DFT results

SrMg₂F₆ in P3̄1m, No. 162 by r2SCAN+D3(BJ) → static dielectric constant 6.0
CsBe₄P₃ in P4/mmm, No. 123 by PBEsol (remark: doubtful) → static dielectric constant 15.2
Sc₃InO₆ in R3̄, No. 148 by r2SCAN+D3(BJ) → static dielectric constant 14.0
BeZn₃Te₄ in P4̄3m, No. 215, -3% biaxial strain in the (001) plane by PBEsol → static dielectric constant 10.6
CsO (cesium peroxide) in Cmce, No. 64 by GAM → static dielectric constant 9.2
ZnCd₃S₄ in I4̄2m, No. 121 by PBEsol (remark: doubtful) → static dielectric constant 9.8
SiC₂N₄ in Pn3̄m, No. 224 by r2SCAN+D4 → static dielectric constant 4.5
cubic calcium hexafluorozirconate, +1.6% biaxial strain in the (001) plane by r2SCAN → static dielectric constant 5.5
KIO₃ (potassium iodate) in Pmn2₁, No. 31 by PBEsol → static dielectric constant 11.7; vs experiment: KIO3 (P1): static permittivity 16.85 (298 K, at 2 MHz)
KHI₂ in I4/mcm, No. 140, +3% biaxial strain in the (001) plane, other dimensions held by r2SCAN → static dielectric constant 12.1
In₆WO₁₂ in R3̄, No. 148, -1.2% uniaxial strain along [0001] by r2SCAN → static dielectric constant 36.0
CaAlNO in Pmc21 by PBEsol → static dielectric constant 9.6
ScAlO₃ (scandium aluminate) in R3c, No. 161 by PBEsol → static dielectric constant 15.5
In2Al3As5 in Imm2 by PBEsol (remark: doubtful) → static dielectric constant 13.6
CaCdZn₂S₄ in Amm2, No. 38, -1.5% uniaxial strain along [100] by PBEsol → static dielectric constant 9.0
RbBa₂TaO₅ in Immm, No. 71, -0.8% biaxial strain in the (010) plane by r2SCAN+D3(BJ) → static dielectric constant 24.1
Ba₂GeSiN₄ in I4̄, No. 82 by PBEsol → static dielectric constant 19.6
Cs₂SeI₄ in I4/mmm, No. 139, +2.4% biaxial strain in the (001) plane by r2SCAN → static dielectric constant 6.7
NaAgAl2S4 in I-4 by PBEsol → static dielectric constant 7.5
Cu₂SiS₂Te in Imm2, No. 44, at 12 GPa by PBEsol (remark: doubtful) → static dielectric constant 12.3
Cs₄TlCl₅ in I4, No. 79, -1.2% uniaxial strain along [100] by PBEsol → static dielectric constant 8.6
titanite-type CaSi2O5 in C2/c by r2SCAN+D3(BJ)-ATM → static dielectric constant 9.7
Mg₃ZnS₄ in I4̄2m, No. 121, on the lattice of Mg3ZnSe4 by PBEsol → static dielectric constant 9.0
BaHOAt in C2/m, No. 12 by r2SCAN+D3(BJ) → static dielectric constant 7.2